Simulation summary

Na2CeYTe4 (space group P2/m) by r²SCAN+rVV10 -> net moment 0.00 μB/atom
Rb$_2$SiTeSe$_2$ (space group C2/m) by r²SCAN+rVV10 -> volume 35.0 Å³/atom
Zn(OH)$_2$ (space group P2$_1$2$_1$2$_1$) by HSE06 -> calculated band gap 4.99 eV
YIr3B (space group Pm-3m) by r²SCAN -> calculated band gap 0.00 eV